First-principles data

4H-silicon carbide, N interstitial (N_i), net spin 1 μB at charge 0 and 0 μB at charge -1, in a metastable form at charge 0 by r²SCAN → mass-weighted displacement ΔQ between the charge states (0/-1) 4.14 amu^½ Å, largest displacement of an atom between the charge states (0/-1) 0.51 Å
c-silicon, Os interstitial (Os_i), net spin 1 μB at charge +1 and 2 μB at charge 0 by HSE06 → mass-weighted displacement ΔQ between the charge states (+1/0) 0.63 amu^½ Å, largest displacement of an atom between the charge states (+1/0) 0.03 Å
bixbyite In2O3 (Ia-3), vacancy of O next to interstitial H, net spin 1 μB at charge +2 and 0 μB at charge +1, in a metastable form at charge +2 by HSE06 (remark: one charge is never the lowest (negative U); the pair isn't bound at some charges) → mass-weighted displacement ΔQ between the charge states (+2/+1) 4.83 amu^½ Å, largest displacement of an atom between the charge states (+2/+1) 1.69 Å
CuAu-I ordered InGaAs2 (P-4m2), As on In's site, net spin 0 μB at charge +2 and 1 μB at charge +1 by DD-r2SCAN → mass-weighted displacement ΔQ between the charge states (+2/+1) 2.20 amu^½ Å, largest displacement of an atom between the charge states (+2/+1) 0.10 Å
baddeleyite-type hafnia, S incorporated on the O sublattice (S_O), on the O site with 3 Hf neighbours at a mean 2.08 Å, net spin 0 μB at charge 0 and 1 μB at charge -1 by HSE06 → mass-weighted displacement ΔQ between the charge states (0/-1) 2.21 amu^½ Å, largest displacement of an atom between the charge states (0/-1) 0.17 Å
near-interface oxygen vacancy in a-Al2O3/a-In3GaZn2O8, 3.2 Å into the amorphous Al2O3 from interface 1, at a site bonded to 3 Al by HSE06 (remark: one site in one model; one charge is only metastable; not converged with the cell's size; a lower structure may be missing; this method missed its lab check; includes rebonding) → mass-weighted displacement ΔQ between the charge states (+2/0) 16.6 amu^½ Å
near-interface oxygen vacancy in a-Al2O3/a-InGaZn4O7, 3.8 Å into the amorphous InGaZn4O7 from interface 2, at a site bonded to 1 Ga + 1 In + 1 Zn by HSE06 (remark: one site in one model; the glass itself may hold the carrier; the defect moves or rebonds away from this site; a nearby site is lower; a lower state of another sort isn't counted; not converged with the cell's size; a lower structure may be missing; this method missed its lab check; includes rebonding) → mass-weighted displacement ΔQ between the charge states (+2/0) 25.2 amu^½ Å
interstitial H near the interface of SiO2 on Si(001) (model 2), 0.1 Å into the Si from interface 2, bonded to 2 Si at charge +1, bonded to 1 Si at charge -1 by HSE06 (remark: one site in one model; its depth differs with its charge; this method missed its lab check; includes rebonding) → mass-weighted displacement ΔQ between the charge states (0/-1) 7.9 amu^½ Å
zinc-blende SiGe, vacancy-B pair (V_Si–B_Ge), an ordered alloy, net spin 0 μB at charge +1 and 1 μB at charge 0 by DD-r2SCAN → mass-weighted displacement ΔQ between the charge states (+1/0) 3.34 amu^½ Å, largest displacement of an atom between the charge states (+1/0) 0.22 Å
wurtzite GaN (P63mc), Sc on Ga's site next to interstitial H, net spin 1 μB at charge 0 and 0 μB at charge -1 by HSE06 (remark: one charge is never the lowest (negative U); the pair isn't bound at some charges) → mass-weighted displacement ΔQ between the charge states (0/-1) 1.94 amu^½ Å, largest displacement of an atom between the charge states (0/-1) 0.27 Å
alpha-quartz silicon dioxide, C incorporated on the O sublattice (C_O), net spin 1 μB at charge -1 and 0 μB at charge -2 by HISS → mass-weighted displacement ΔQ between the charge states (-1/-2) 8.73 amu^½ Å, largest displacement of an atom between the charge states (-1/-2) 1.33 Å
an O vacancy near the interface of amorphous HfO2 on amorphous In3GaZn2O8, 0.7 Å into the amorphous In3GaZn2O8 from interface 2, at a site bonded to 1 Hf + 3 In by HSE06 (remark: one site in one model; one charge is only metastable; the glass itself may hold the carrier; not converged with the cell's size; a lower structure may be missing; this method missed its lab check; includes rebonding) → mass-weighted displacement ΔQ between the charge states (+2/0) 15.1 amu^½ Å